Formula  Symmetry  System  Theory  Result  experimental value
Sc₂Rb₂Te₃S  R3m  -  r2SCAN+rVV10  magnetic moment per atom 0.00 μ_B/atom  -
nickel arsenide Ni₃As₅  Cmc2₁  -  r²SCAN  D_calc 7.23 g cm⁻³; decomposition energy ΔEd (compound minus competing phases) 13 meV per atom; cohesive energy of the solid 3.81 eV per atom; D(EF) 0.33 per eV per atom  -
GaMg₂Sr₂LiN₄  C2/m  -  r²SCAN  computed E_gap 1.74 eV  -
Nb₂CsGe₂As₂  I4/mmm  -  r2SCAN+rVV10  magnetic moment per atom 0.00 μ_B/atom  -
Er-Ni-Sn compound ErNiSn  P6₃mc  -  r²SCAN  D_calc 9.51 g cm⁻³; decomposition energy ΔEd (compound minus competing phases) 47 meV per atom; D(EF) 0.87 per eV per atom  -
Be₂₄C₉N₄  I4/m  -  r²SCAN  D_calc 2.50 g cm⁻³; decomposition energy ΔEd (compound minus competing phases) 41 meV per atom; cohesive energy of the solid 5.32 eV per atom  -
MgCr2Pt9  P4/mmm  -  r²SCAN  magnetic moment per atom 0.00 μ_B/atom  -
sodium zirconium tin sulfide Na₂ZrSnS₄  P2/c  (121) slab  r2SCAN+rVV10  surface energy per unit area 0.44 J/m^2  -
CuLu₂CsTeSe₃  Cmcm  -  r2SCAN+rVV10  formation energy -1.54 eV per atom  -
Al2ZrO5  Cmcm  -  HSE06  computed E_gap 6.46 eV  -
platinum silicide PtSi₂  Fm3̄m  -  PBEsol  D_calc 8.74 g cm⁻³; decomposition energy ΔEd (compound minus competing phases) -15 meV per atom; D(EF) 0.29 per eV per atom  -
gallia  P6₃/mmc  -  HSE06  computed E_gap 3.94 eV  Ga2O3 (β, C2/m): band gap = 4.85 eV (approximate)
actinium magnesium hafnium telluride Ac₂MgHfTe₆  P2₁/c  -  DD-RSH-CAM with spin-orbit coupling  computed minimum direct energy gap less the fundamental gap with the dielectric-dependent range-separated hybrid DD-RSH-CAM 0.14 eV  -
GeBi₄Br₂  R3̄m  -  r2SCAN+D4  D_calc 7.86 g cm⁻³; decomposition energy ΔEd (compound minus competing phases) 187 meV per atom  -
tantalum molybdenum oxide TaMoO₄  P2/c  -  HSE06  formation energy -2.43 eV per atom  -
Sr2PdO3  Immm  elements: metals  r²SCAN  lowest E_f (antisite pair) 4.55 eV  -
pyrochlore Nb₂Hg₂O₇  -  -  r²SCAN  magnetic moment per atom 0.00 μ_B/atom  -
2H-LiNbSe2  P63/mmc  -  r2SCAN+rVV10  magnetic moment per atom 0.00 μ_B/atom  -
ZnLiNaGeO₄(110) slab  I4̄  -  r2SCAN+rVV10  surface energy per unit area 1.02 J/m^2  -
V2SiO4  Imma  -  harmonic phonons (r2SCAN, with PBEsol+U's Born charges)  lowest zone-centre optical mode frequency calculated with r2SCAN (negative if imaginary) 145 cm^-1; r2SCAN maximum zone-center phonon frequency without the nonanalytic correction 917 cm^-1; lowest phonon frequency at cell-doubling wave vectors from r2SCAN (negative values denote imaginary modes) 93 cm^-1; softest unstable phonon frequency calculated with the r2SCAN functional (negative, or 0 if there is none) 0 cm^-1; max. phonon freq. (r2SCAN) 986 cm^-1; average phonon frequency (r2SCAN) 444 cm^-1  -
titanium vanadium cobalt oxide Ti₃VCo₂O  Fd3̄m  -  PBEsol  G 99 GPa; modulus of elasticity 257 GPa  -
Tb3Pd3Ga8  Imm2  -  r²SCAN  D_calc 8.86 g cm⁻³; decomposition energy ΔEd (compound minus competing phases) 33 meV per atom; D(EF) 0.32 per eV per atom  -
Ag2Te3O8  P21/c  -  r²SCAN  bulk modulus B 31 GPa  -
LaReO₇C(101) slab  P2₁  -  r2SCAN+rVV10  surface energy per unit area 0.46 J/m^2  -
Sc-Ru-Al compound ScRu₃Al₂  P3̄m1  (0001) slab  RPBE  adsorption energy of atomic nitrogen at the GGA-RPBE level -0.84 eV  -
V3O  C2/m  -  r²SCAN  formation energy -1.12 eV per atom  -
trechmannite AgAsS₂  -  P_S center  the study of a defect (r2SCAN, along one configuration coordinate)  acceptor-related photoluminescence bandwidth (room temperature) 0.30 eV; HR factor of the defect 14.3  -
Mn-Rh-Pd-In compound MnRhPdIn  P2₁/m  -  r²SCAN  G 58 GPa; modulus of elasticity 154 GPa  -
Sc-W-Re compound Sc₃WRe₅  R3̄m  -  PBEsol  magnetic moment per atom 0.00 μ_B/atom  -
GaZr4Sn3Te2S2  P-42m  -  r²SCAN  magnetic moment per atom 0.00 μ_B/atom  -
Hf5Bi2H4  I4/mmm  -  r²SCAN  D_calc 11.47 g cm⁻³; decomposition energy ΔEd (compound minus competing phases) 45 meV per atom; cohesive energy of the solid 4.52 eV per atom; D(EF) 0.25 per eV per atom  -
CrVO4-type indium(III) phosphate(112) slab  Cmcm  -  r2SCAN+rVV10  valence band maximum below the vacuum level 8.19 eV  -